First-principles data

[r2SCAN+D3(BJ)] Ca2Hf3O8 (C2/m, No. 12), [100], [010] shear strain component = +1.5%: average high-frequency dielectric constant = 3.600, static refractive index n(0) averaged over directions = 1.897
[r2SCAN+rVV10] WTa3Se4Te4 (P3m1, No. 156): density of electronic states g(E) within roughly 0.4 eV on either side of the Fermi level = 0.576 states/eV per atom
[PBEsol+SOC] Ti2NiGa (P4/mmm, No. 123), at the lattice parameters of Sc2NiGa: density of electronic states g(E) within roughly 0.2 eV on either side of the Fermi level = 1.342 states/eV per atom, largest local spin magnetic moment μ_spin = 0.350 μB, maximum absolute m_orb over all atomic sites = 0.011 μB
[hybrid DFT (HSE06)] CsAuMgTe2 (Cmme), +1.5% biaxial strain in the (010) plane: minimum optical phonon frequency ω_min at the Γ point (imaginary modes negative) = 18.49 cm^-1
[DFT (PBEsol)] ZnHgTeSe (Cm, No. 8): computed bandgap energy = 0.00 eV
[DFT (PBEsol)] Al7P5As2 (R3m): bulk elastic modulus = 82 GPa
[MACE-MPA-0 (machine-learned potential)] Sc4PAsBiSb (P2/m): ΔE_f = -1.10 eV/atom
[DFT (PBEsol)] W2NbRu2Cu (P4mm) (remark: doubtful): unscreened plasma frequency along c = 4.659 eV, c-axis resistivity–mean free path product = 14.26 10⁻¹⁶ Ω m²
[SevenNet-l3i5 (machine-learned potential)] AgCuSb2S4 (I-42m, No. 121) (remark: without LO-TO splitting): top zone-centre optical mode = 263 cm^-1
[HSEsol] Sc3OsRuAu (I4/mmm, No. 139): computed bandgap energy = 0.00 eV
[HISS] Sn9C (R3m): computed bandgap energy = 0.00 eV
[DFT (PBEsol)] TaZn (P4/mmm, No. 123): bulk elastic modulus = 173 GPa
[optB88-vdW] HfZrTi2Si2 (Cm, No. 8): density of electronic states g(E) within roughly 0.2 eV on either side of the Fermi level = 0.518 states/eV per atom
[hybrid DFT (HSE06)] Ta2Nb (C2/m, No. 12): volume = 18.0 Å^3/atom
[hybrid DFT (HSE06)] Sc2AlN3 (I4/mmm, No. 139), +2.25% [001] uniaxial strain, lateral dimensions fixed: average distance from each atom to its closest neighbor = 2.123 Å, minimum first-shell distance around Al = 2.105 Å, maximum first-shell Al–neighbour separation r_max = 2.199 Å
[DFT (LDA)] ordered GaSb0.2As0.8 (I-4, No. 82): conduction-band effective mass = 0.02 mₑ
[optB86b-vdW] Rb2NaAgTiSe4 (C222, No. 21), 8 GPa: computed minimum direct band gap = 1.062 eV
[DFT (PBEsol)] silver thioaluminate (R-3m, No. 166), under uniaxial strain of -2.4% in the [1-100] direction: minimum optical phonon frequency ω_min at the Γ point (imaginary modes negative) = 64.82 cm^-1
[DFT (LDA)] In3NAsSb (Cm, No. 8): density of electronic states g(E) within roughly 0.4 eV on either side of the Fermi level = 0.190 states/eV per atom
[DFT (r2SCAN)] BiTiO3 (R-3c): density of electronic states g(E) within roughly 0.2 eV on either side of the Fermi level = 0.391 states/eV per atom
[DFT (r2SCAN)] ordered PbSe0.25Te0.75 (Cmmm, No. 65): computed minimum direct band gap = 0.761 eV
[DFT (PBEsol)] Hg3Zn3Se5Te (P3m1, No. 156): ΔE_f = -0.36 eV/atom
[optB88-vdW] Na2CuRhCl6 (R3, No. 146): computed minimum direct band gap = 1.372 eV
[DFT (LDA)] FrYTe2 (P63/mmc, No. 194): bulk elastic modulus = 33 GPa